First-principles data

Within mBEEF, In5 Se3 Y4 (C2/m) (remark: doubtful: it includes the strain energy of another functional's geometry) is found to have a ΔH_mix relative to In3Se (R-3m) and Y3Se (R-3m) of -481.1 meV per atom.